Calculated properties

- As2Li4O7 (space group P-1, triclinic): DFT-HSE06 computed VBM–CBM gap 6.00 eV
- InRh5Si2Y2 (space group P4/mbm, tetragonal): DFT-r2SCAN absorptive part of the interband relative permittivity at 0.5 eV 48, absorptive part of the interband relative permittivity at 0.75 eV 35, absorptive part of the interband relative permittivity at 1 eV 32, absorptive part of the interband relative permittivity at 1.25 eV 24, absorptive part of the interband relative permittivity at 1.5 eV 23, absorptive part of the interband relative permittivity at 2 eV 17
- AsBa4I5 (space group C2/m, monoclinic): r2SCAN+rVV10 shifted to the HSE06 gap computed onset–gap separation (E_onset − E_gap) 0.03 eV, absorption threshold for vertical transitions at α = 10 μm⁻¹ 2.81 eV, coefficient of direct absorption for 589 nm light 0.00 per μm, ideal solar cell efficiency η (thickness L = 0.5 μm, direct absorption) 15.9 %
- MnNbS8Ta2 (space group Pmm2, orthorhombic): r2SCAN+rVV10 Mn 3d PDOS per atom integrated over occupied states 5.5, Mn 3d-band center vs. E_F (occupied states) -3.00 eV, Ta 5d PDOS per atom integrated over occupied states 3.8, Nb 4d PDOS per atom integrated over occupied states 4.0, S 3p PDOS per atom integrated over occupied states 4.4, S 3p-band center vs. E_F (occupied states) -3.31 eV
- B3BiNiO7 (space group Aem2, orthorhombic): r2SCAN+U V/N 9.2 A^3/atom
- IrMg4RhSn2 (space group P-6m2, hexagonal): DFT-r2SCAN Sn 5p PDOS per atom integrated over occupied states 3.4, Sn 5p-band center vs. E_F (occupied states) -3.12 eV
- MoN3Ra (space group C2/m, monoclinic): DFT-r2SCAN V_zz(Ra) -27.2 ×10²¹ V/m², η of the EFG at Ra 0.50, V_zz(Mo) -11.3 ×10²¹ V/m², η of the EFG at Mo 0.52, absolute value of the nuclear quadrupole coupling constant of molybdenum 6.01 MHz, position of the highest-frequency peak in the molybdenum NQR spectrum 1.72 MHz
- F6K3Rh (space group C2/m, monoclinic): DFT-r2SCAN b-axis hole mass m_h,b 36 m₀, hole effective mass m_h* at 4° from [100] 40 m₀